First-principles data

With PET-MAD-S 1.6 (machine-learned potential), we obtain for Hf3 Nb2 O10 (I4/mmm) (-2.4% biaxial strain in the (001) plane) an energy relative to the unstrained cell of 25.41 meV/atom and a mean in-plane stress, positive in tension of -16.57 GPa.

With PBE, we obtain for K2TaNbO6 (P4/mmm) (+2% biaxial strain in the (001) plane, other dimensions held) an energy relative to the unstrained cell of 14.28 meV/atom and a mean in-plane stress, positive in tension of 8.311 GPa.

Calculations on lanthanum chromite (LaCrO3) (R-3c) (-0.75% uniaxial strain along [0001]) with MACE-MPA-0 (machine-learned potential) yield an energy relative to the unstrained cell of 0.382 meV/atom and a uniaxial stress, positive in tension of -1.337 GPa.

Calculations on tellurium (Te) (Pm-3m) (-1.5% biaxial strain in the (110) plane) with PBE (remark: doubtful) yield an energy relative to the unstrained cell of 3.764 meV/atom.

With LDA, we obtain for Ge1 O6 Si2 (C2) (+3.6% biaxial strain in the (010) plane) an energy relative to the unstrained cell of 11.54 meV/atom and a mean in-plane stress, positive in tension of 4.129 GPa.

Calculations on H2 Mg1 Mo1 O5 (P-1) (+1% uniaxial strain along [001]) with PBE yield an energy relative to the unstrained cell of 0.210 meV/atom and a uniaxial stress, positive in tension of 0.835 GPa.

With PBE, we obtain for scandium aluminate (ScAlO3) (R32) (+1% biaxial strain in the (0001) plane) an energy relative to the unstrained cell of 2.463 meV/atom and a mean in-plane stress, positive in tension of 4.085 GPa.

With SevenNet-l3i5 (machine-learned potential), we obtain for HfZrO4 (P21/c) (+2.25% shear strain between [001] and [010]) an energy relative to the unstrained cell of 3.318 meV/atom and a shear stress of 3.623 GPa.

With PBE+D3(BJ), we obtain for wurtzite aluminum nitride (P6_3mc) (+2.4% biaxial strain in the (11-20) plane) an energy relative to the unstrained cell of 14.34 meV/atom and a mean in-plane stress, positive in tension of 9.491 GPa.

Calculations on Co1 P1 W1 (Pnma) (+4.5% shear strain between [100] and [010]) with SevenNet-l3i5 (machine-learned potential) yield an energy relative to the unstrained cell of 2.956 meV/atom and a shear stress of 1.743 GPa.

With PET-OMat-S+D3(BJ) (machine-learned potential), we obtain for In2Al2BAs5 (Cm) (-3% biaxial strain in the (001) plane) an energy relative to the unstrained cell of 14.92 meV/atom and a mean in-plane stress, positive in tension of -3.617 GPa.

Calculations on Cs1 La1 S2 (R-3m) (+4.5% shear strain between [0001] and [1-100]) with PBE+D3 yield an energy relative to the unstrained cell of 4.102 meV/atom and a shear stress of 0.920 GPa.

Calculations on Mo7 W1 (Im-3m) (-1% uniaxial strain along [001]) with PBEsol yield an energy relative to the unstrained cell of 2.180 meV/atom and a uniaxial stress, positive in tension of -4.342 GPa.

Calculations on C1 Mo1 W1 (I-4m2) (+1.6% uniaxial strain along [110]) with SevenNet-l3i5 (machine-learned potential) yield an energy relative to the unstrained cell of 1.846 meV/atom and a uniaxial stress, positive in tension of 2.907 GPa.

With PET-OMat-S (machine-learned potential), we obtain for Al3 As1 Sb2 (P-4m2) (+2.25% uniaxial strain along [001], other dimensions held) an energy relative to the unstrained cell of 3.565 meV/atom and a uniaxial stress, positive in tension of 1.806 GPa.

With SevenNet-0 (machine-learned potential), we obtain for NiAs-type manganese antimonide (P6_3/mmc) (-2% biaxial strain in the (0001) plane) an energy relative to the unstrained cell of 5.439 meV/atom and a mean in-plane stress, positive in tension of -2.270 GPa.